DFT results

Crystal & Case & Method & Remark & q for E$_{VBM}$ ≤ E$_{F}$ ≤ E$_{CBM}$ in a-InGaZnO$_{4}$ [e] \\
\hline
a regular Ga atom (as a self-trapping site) near the interface of amorphous SiO2 on amorphous InGaZnO4 (model 2) & 4.2 Å into the amorphous InGaZnO4 from interface 1, at a site bonded to 4 O & DFT-r2SCAN & one site in one model; shallow levels aren't counted & 0.00 \\
V_O + H near the interface of a-Al$_{2}$O$_{3}$ on a-InGaZnO$_{4}$ & at a depth of 1.5 Å in amorphous InGaZnO$_{4}$ from interface 1 & DFT-HSE06 & one site in one model; shallow levels aren't counted; the passivant doesn't stay bonded at the defect; a nearby site is lower; a lower state of another sort isn't counted & 3 \\
hydrogen interstitial near the heterointerface of an amorphous HfO$_{2}$ film on amorphous InGaZnO$_{4}$ & 5.2 Å deep in the amorphous HfO$_{2}$ measured from interface #1, number of bonds: 1 to O for charge +1 e, 2 to Hf for charge -1 e & DFT-r2SCAN & one site in one model; shallow levels aren't counted & 1 \\